With r2SCAN+rVV10, we obtain for a TlI(010)/MoSe2(0001) stack a work of separation of 0.314 J/m², a shortest distance across of 3.51 Å and an interface dipole of -0.108 eV.